Computed values

GeSeTe, ultrathin sheet
functional: r²SCAN+rVV10
remark: doubtful: two programs disagree under rev-vdW-DF2
height between the outermost atoms: 10.11 Å

HfO2, sheet
functional: DFT (PBEsol)
height between the outermost atoms: 1.914 Å
lattice constant a: 3.208 Å

Ge2Bi2Se5, sheet, +1% biaxial strain in its plane
functional: hybrid DFT (HSE06)
remark: doubtful: the cell may not be fully relaxed
height between the outermost atoms: 13.36 Å

InC12, sheet
functional: DFT (r2SCAN)
remark: doubtful
height between the outermost atoms: 6.705 Å
mean distance from the In site to its 12 nearest neighbours: 3.640 Å